Compound, Space group, Case, Functional, Tunnel current density [kA/cm²]
RbNa₂Bi, Fm-3m, "inversion: 0.31, field: 1.5", Kwant, 7797.5
zinc-blende GaSb, F-43m, "inversion: 0.86, field: 1.5", Kwant, 105.8